[r²SCAN] Rb2MgNiH6 [P-3m1]: cell volume per atom = 15.2 Å3/atom
[r²SCAN] ZrNb2Ru5B2 [Cmmm]: bare conduction-electron plasma energy Ep = 2.55 eV, minimum unscreened plasma energy over polarizations = 1.80 eV, lowest bulk plasmon energy = 10.97 eV, αs (opaque sample) = 45 %, luminous transmittance T_lum for a 10 nm thin film = 12 %, width of the hyperbolic frequency range = 0.00 eV
[r²SCAN] La4CoInBi [Cmcm]: mean ε2 over 800–2500 nm (interband only, no Drude term) = 29
[r²SCAN] CuCdPu2O8 [Cmmm]: calculated minimum direct band gap = 0.36 eV, calculated energy gap including spin-orbit interaction = 0.23 eV
[r²SCAN] LiBa3Ir2O9 [P63/mmc], 193Ir Mössbauer spectrum: Ir IS vs. Ir metal = 0.44 mm/s
[r²SCAN+rVV10 shifted to the HSE06 gap] C7H19CoN12 [P-1]: long-wavelength index of refraction = 1.80, optical dielectric constant = 3.24, n(589 nm) = 1.85, Δn (long-wavelength limit) = 0.185, birefringence at 589 nm = 0.213, Vd = 21
[r²SCAN+rVV10] Ba4PdBi8 [Pmm2]: cell volume per atom = 34.8 Å3/atom
[r²SCAN] NiIrSe6 [P-1]: max. atomic-sphere spin moment ms = 0.17 μ_B
[HSE06] Li4NiSeO6 [C2]: calculated minimum direct band gap = 3.96 eV
[r²SCAN] Pt2CuAu6 [C2/m]: mean atoms-in-molecules (AIM) charge on Pt = -0.08 e, mean atoms-in-molecules (AIM) charge on Cu = 0.45 e, mean atoms-in-molecules (AIM) charge on Au = -0.05 e
[r²SCAN] YZrRu2 [P4/mmm]: E_form = -0.50 eV atom⁻¹
[r²SCAN+rVV10] C18H26N4O12Zn [P-1]: VB1–VB2 splitting = 0.32 eV
[r²SCAN+rVV10] C8H12N2O4S2Zn [P21]: Zn-site Vzz = -2.26 ×10²¹ V/m², ηQ(Zn) = 0.92, Zn quadrupolar coupling magnitude = 6.66 MHz, highest nuclear quadrupole resonance frequency of zinc = 1.78 MHz
[HSE06] C6H8NNaO5 [Ima2]: calculated minimum direct band gap = 2.84 eV, calculated energy gap including spin-orbit interaction = 2.78 eV
[r²SCAN] Ca6NbO8 [Fm-3m]: Nb quadrupolar coupling magnitude = 42.0 MHz, highest nuclear quadrupole resonance frequency of niobium = 7.00 MHz
[r²SCAN] Na3CmO4 [Fmmm]: nearest-neighbour distance d(Cm–O) = 2.00 Å, nearest-neighbour Na–O distance = 2.35 Å